Formula & Space group & System & Theory & Result \\
\hline
tetragonal AgAlSiTe$_4$ & #82 & - & at 0 K, r2SCAN+rVV10 & max. clamped EO coefficient r$_{ij}$ 5.88 pm/V; maximum n³r (clamped) 150.4 pm/V; n³r^S/ε in the optimum orientation (ε ∥ applied field) 14.54 pm/V \\
orthorhombic AgS & #63 & wavelength: 633, thickness: 10 & PBE, from the optical spectrum & Drude plasma frequency 2.95 eV \\
Heusler Cu$_2$TiAl & - & - & r²SCAN & formation energy per atom -0.3 eV/atom \\
rhombohedral RhPdH$_2$ & #166 & - & r²SCAN & magnetic moment per atom 0.1 μB/atom \\
Li2SrBi2 & I4/mmm & - & r²SCAN & mass per unit volume 6.25 g cm⁻³; cohesive energy of the solid 2.64 eV/atom; DOS(E$_F$) 0.21 per eV per atom \\
tetragonal LiMg$_2$Ga$_2$ & #83 & - & GGA-PBEsol & mass per unit volume 3.62 g cm⁻³; DOS(E$_F$) 0.32 per eV per atom \\
Ni2AlSi & P4/mmm & - & GGA-PBEsol & minimum eigenvalue of the electron-phonon resistivity tensor ρ$_e$-ph at 300 K 7.59 μΩ cm; ratio of the largest to the smallest principal resistivity 1.22; phonon-limited electrical resistivity at 77 K from the Ziman formula 1.15 μΩ cm; temperature coefficient of the phonon-limited resistivity at 300 K 0.37 % per K; Drude scattering time τ at 300 K 15.8 fs; DFT-PBEsol intraband plasma frequency 6.19 eV \\
tetragonal MoCu$_2$Ga$_4$ & #139 & - & r²SCAN & V/N 15 Å³/atom \\